Calculated properties

## Sn3AsBr3 in R3m, No. 160
HSE06 hybrid DFT results
calculated direct gap Eg^dir: 1.14 eV